First-principles data

Within HISS, a (110)-oriented surface of K2NaIrH6 (space group Fm-3m) (film 8.5 angstroms in thickness) is found to have an electron affinity (EA) of 2.0 eV.